Calculated properties

Calculations on the reaction Ge2H6(g) → GeH3* + GeH3* (dissociative adsorption; the two halves go to facing atoms of two dimer rows) at whichever two nearby dimer atoms give the lowest path (bare Ge and bare Ge) on clean Ge(001)-2×1, strained by −3.0% in its plane (2.41 nm² cell) with HSE06-D3(BJ)//r²SCAN+rVV10 (remark: not checked against measurements) yield an adsorption energy before reaction (negative if bound) of -0.80 eV and a reaction energy (from the separated reactants to the product) of -1.64 eV.